First-principles data

1. Cu3Sn in P63/mmc: BEEF-vdW lowest optical phonon at the zone centre (negative if imaginary) 82.68 cm⁻¹
2. YHBrI in P63mc, +2% strain along [0001], no Poisson relaxation: r²SCAN+D3(BJ) (remark: without LO-TO splitting) highest zone-center phonon 1011 cm⁻¹